Calculated properties

Task: estimate the r2SCAN+U result for Rb3Ni2PaO6 [C2/m].
Answer: occupation n_4p per Rb atom 5.9, barycentre of the filled part of the Rb 4p band referenced to the valence band edge Ev -10.75 eV, occupation n_3d per Ni atom 8.2, barycentre of the filled part of the Ni 3d band referenced to the valence band edge Ev -2.85 eV, occupation n_6d per Pa atom 1.7 and barycentre of the filled part of the Pa 6d band referenced to the valence band edge Ev -3.32 eV

Q: What does r2SCAN give for Ti3PO2 [No. 164]?
A: The occupation n_3d per Ti atom is 2.8, the barycentre of the filled part of the Ti 3d band referenced to the Fermi energy is -2.91 eV, the occupation n_3p per P atom is 3.8, the barycentre of the filled part of the P 3p band referenced to the Fermi energy is -4.25 eV, the occupation n_2p per O atom is 5.0 and the barycentre of the filled part of the O 2p band referenced to the Fermi energy is -7.38 eV.

Task: estimate the r2SCAN result for Pt13Ag3 [Amm2].
Answer: occupation n_5d per Pt atom 9.0, barycentre of the filled part of the Pt 5d band referenced to the Fermi energy -3.12 eV, occupation n_4d per Ag atom 9.8 and barycentre of the filled part of the Ag 4d band referenced to the Fermi energy -4.38 eV

Q: What does r2SCAN give for PtPd4Fe3 [No. 51]?
A: The occupation n_3d per Fe atom is 6.5, the barycentre of the filled part of the Fe 3d band referenced to the Fermi energy is -3.44 eV, the occupation n_4d per Pd atom is 9.3, the barycentre of the filled part of the Pd 4d band referenced to the Fermi energy is -3.31 eV, the occupation n_5d per Pt atom is 9.1 and the barycentre of the filled part of the Pt 5d band referenced to the Fermi energy is -3.46 eV.